Calculated properties

We ran HSE06 (relaxed in HSE06) on the O-site N dopant in a-InGaZnO₄ (host O site with Ga/Zn/In/In neighbours originally at 1.90/2.13/2.18/2.25 Å) (remark: a learned potential made the glass; not checked against measurements, and a related check on crystals missed; the RPA puts such levels lower in energy; one site in one model) and found that its transition level (1+/1-) below Ec is 1.00 eV.